PBEsol predicts that NbPd2 [Immm] has a density of states N(E) averaged over approximately EF ± 0.4 eV of 0.621 states/eV per atom.
r2SCAN predicts that L12 TiPt3 [Pm-3m] (remark: doubtful: the average over energy may be far from the value at the Fermi level itself, and can even change the other way) has a density of states N(E) averaged over approximately EF ± 0.4 eV of 0.648 states/eV per atom.
OFR2 predicts that PtGe2 [Fm-3m] has a density of states N(E) averaged over approximately EF ± 0.4 eV of 0.419 states/eV per atom.
LDA gives B8 aluminium arsenide a density of states N(E) averaged over approximately EF ± 0.4 eV of 0.239 states/eV per atom.
PBEsol gives Mn10FeCo [Cmmm] ((2+2) SL) (remark: doubtful) a density of states N(E) averaged over approximately EF ± 0.4 eV of 1.137 states/eV per atom, a spin polarization around the Fermi energy of -5.53 % and a maximum local spin moment of 1.723 μ_B.
HSE06 gives Ni2PdPtSi2 [P4mm] ((1+1) SL) a density of states N(E) averaged over approximately EF ± 0.4 eV of 0.110 states/eV per atom.
HSE03 gives Zr3Ta3Al2 [R32] a density of states N(E) averaged over approximately EF ± 0.4 eV of 1.015 states/eV per atom.
r2SCAN+D3(BJ) predicts that Ca2SnPbAsP [P4mm] ((1+1) SL) has a density of states N(E) averaged over approximately EF ± 0.4 eV of 0.219 states/eV per atom.
HSE03 gives rock-salt ZrC [Fm-3m] a density of states N(E) averaged over approximately EF ± 0.4 eV of 0.121 states/eV per atom.
LAK gives BaSr3In4P4 [I4mm] a density of states N(E) averaged over approximately EF ± 0.4 eV of 0.228 states/eV per atom.
HSE06 predicts that HfZrNb4N2 [P4mm] (1 + 1 superlattice) has a density of states N(E) averaged over approximately EF ± 0.4 eV of 0.578 states/eV per atom.
PBEsol gives Ni3HgAl2 [P4/mmm] a density of states N(E) averaged over approximately EF ± 0.4 eV of 0.479 states/eV per atom.
r2SCAN gives MgCdSc4O2 [R-3m] ((2+2) SL) a density of states N(E) averaged over approximately EF ± 0.4 eV of 0.576 states/eV per atom.
HSE06 predicts that Ba2Au2GaSn [Pmc21] ((1+1) SL) has a density of states N(E) averaged over approximately EF ± 0.4 eV of 0.483 states/eV per atom.
HSE06 predicts that HfZr3Ti3In [P3m1] ((2+2) SL) has a density of states N(E) averaged over approximately EF ± 0.4 eV of 0.660 states/eV per atom.
PBEsol gives SnPbTe2 [P-3m1] ((1+1) SL) a density of states N(E) averaged over approximately EF ± 0.4 eV of 0.175 states/eV per atom.
HSE06 gives Sc4AuCuAgCd [R-3m] (2 + 2 superlattice) a density of states N(E) averaged over approximately EF ± 0.4 eV of 0.537 states/eV per atom.
PBEsol gives MoPdCoNiGe2 [P4mm] (2 + 2 superlattice) (remark: doubtful: the average over energy may be far from the value at the Fermi level itself, and can even change the other way) a density of states N(E) averaged over approximately EF ± 0.4 eV of 0.900 states/eV per atom.
r2SCAN gives Hf4CN2 [I-4m2] a density of states N(E) averaged over approximately EF ± 0.4 eV of 0.463 states/eV per atom.
LDA+SOC gives PdPtB [Pmn21] ((1+1) SL) a density of states N(E) averaged over approximately EF ± 0.4 eV of 0.284 states/eV per atom.
r2SCAN gives CrB-type YGe a density of states N(E) averaged over approximately EF ± 0.4 eV of 0.467 states/eV per atom.
r2SCAN gives TaNbAu6Zn4 [P4/mmm] ((1+1) SL) a density of states N(E) averaged over approximately EF ± 0.4 eV of 0.387 states/eV per atom.
mBEEF predicts that Li2LaYCu4P4 [P-3m1] ((1+1) SL) has a density of states N(E) averaged over approximately EF ± 0.4 eV of 0.066 states/eV per atom.
LDA predicts that CdHgRu4P2 [C2/m] ((2+2) SL) has a density of states N(E) averaged over approximately EF ± 0.4 eV of 0.699 states/eV per atom.